According to r2SCAN meta-GGA, the neutral O vacancy in KCaCO<sub>3</sub>F (P-6m2) (28-atom supercell, referenced to the pure elements) has a formation energy of 4.76 eV.
According to SevenNet-l3i5 (machine-learned potential), a neutral In vacancy (site 4 of 4) in In5Ga3N8 (P-4) (32-atom cell, from the pure elements) has a formation energy of 5.94 eV.
According to DFT (PBE), neutral antisite Sn on the Si sublattice (next to 2 Si and 2 Sn) in Si<sub>2</sub>GeSn (Pmm2) (biaxially strained by +2% in the (001) plane (tetragonal {001}), cell of 32 atoms, relative to the elemental phases) (remark: doubtful: it includes the strain energy of another functional's geometry) has a formation energy of 0.41 eV.
At the r²SCAN+D3(BJ) level, the neutral Se vacancy (next to 3 Sn) in SnPtSe<sub>4</sub> (P-3m1) (24-atom supercell, referenced to the pure elements) shows a formation energy of 1.66 eV.